Calculated properties

[r2SCAN meta-GGA] Zr₅Fe₄Rh in P4/mmm, #123: average volume per atom = 16.9 A^3/atom
[r2SCAN+rVV10] FrH₂Cl₃ in C2/c, #15: average volume per atom = 24.4 A^3/atom